| formula | system | theory | remark | result |
|---|---|---|---|---|
| a-SiC:H with 42 at.% H (modeled as Si40C44H60) | reaction Si-Si + CH3OH → Si-OCH3 + H-Si of one molecule with one Si-Si bond, minimum encountered when sampling such bonds | PBE0-D3(BJ) on r2SCAN+rVV10 geometries | barely checked against measurements; the glass is a bond-switching model; probably about 0.2 eV too low, to judge by coupled cluster on molecules | TS energy (relative to the isolated molecule and bare glass) 1.30 eV |
| Ir(cod)Cp adsorbed on Ir(211) precovered with 5.5 H per nm² | 1.82 nm² cell, cod: 1,5-cyclooctadiene | rev-vdW-DF2 | - | net Bader charge of the adsorbate 0.27 e; ΔΦ_ads -1.24 eV; largest harmonic frequency of the adsorbed species 3106 cm-1 |
| clean copper (100) surface | ordered monolayer of the alcohol C4H10O (R-OH → RO* + ½ H2, R = butyl), 4.51 molecules/nm², 2 per cell | optB88-vdW on rev-vdW-DF2 geometries | this kind of calculation missed its lab check; such changes were mostly too negative; noisy by about 0.05 eV | work function change upon coating -1.14 eV |
| near-interface indium dangling bond (backed by two phosphorus atoms and one oxygen atom) in a stack of HfO2 on indium-terminated InP(001) | bottom cation-terminated (001) InP/HfO2 interface #2, site 1.0 Å into InP | HSE | one site in one model; one charge is only metastable; the carrier is trapped on other atoms nearby; a charge may be bound only by the small cell; this method failed its lab check on Si and SiC | ε_vert(0→+1) − E_VBM(InP) 1.38 eV; ionic relaxation energy in charge state +1 after a vertical transition from charge state 0 0.50 eV; offset ΔQ of the potential energy minima in the configuration coordinate diagram, +1/0 5.3 amu^½ Å |
| Si3N4 on polar-face Al0.25Ga0.75N | N atom (bonded to 1 N at 1.51 Å and 2 Si at 1.80 to 1.90 Å; 3.1 Å from the defect's centre; 2.2 Å into the amorphous Si3N4 from the interface at the N face (000-1) of Al0.25Ga0.75N) at an N dangling bond (backed by two Ga and one Al) (charge +1; 0.6 Å into the Al0.25Ga0.75N from the interface at the N face (000-1) of Al0.25Ga0.75N) in a stack | HSE06 ΔSCF | atoms' shifts narrowly missed their lab check; one small model of the interface; the defect has rebonded away from its first site; includes this model's interface dipole | N 1s XPS peak shift towards higher binding energy from the mean peak position inside defect-free Al0.25Ga0.75N 2.15 eV |
| GeO2-on-germanium system with (001) substrate orientation | Ge atom (bonded to 4 Ge at 2.45 to 2.50 Å; 3.2 Å from the defect's centre; 2.0 Å into the Ge from the interface) at interstitial H (charge +1; 4.1 Å into the Ge from the interface) in a stack | PBEsol ΔSCF on HSE06 geometries | atoms' shifts narrowly missed their lab check; one small model of the interface | Ge 2p core-level shift relative to the same atom in the defect-free structure 0.25 eV; Ge 2p ΔBE, initial-state part (with defect minus without, same atom) 0.28 eV; contribution of final-state screening to the germanium 2p XPS shift compared with the same atom without the defect -0.03 eV |
| amorphous mixed oxide of indium, gallium and zinc in the atomic proportions 1:1:4 | Zn atom (bonded to 4 O; to 5 O without the defect; 2.56 Å from the defect) at an O vacancy (charge +2; the missing O was bonded to 1 In, 1 Ga and 2 Zn; nearest metals Zn at 2.6 Å, In at 2.6 Å, Ga at 2.7 Å, Zn at 2.8 Å and Ga at 3.2 Å) | LAK on r2SCAN geometries | such values missed their lab check; a learned potential made the glass | zinc-67 quadrupolar coupling C_Q 29.3 MHz |
| H at an interstitial site near the interface between the MoS2 monolayer and its amorphous Al2O3 overlayer | 0.1 Å into monolayer MoS2 from interface 2, bonded to 1 O in charge state +1 and to 1 Al in charge state -1 | HSE06+D3(BJ) | one site in one model; includes a wider rearrangement of the stack; not converged with the cell's size; its depth differs with its charge; this method missed its lab check | Hubbard U of the defect level, U_eff, with q = 0 as the middle charge state -1.30 eV |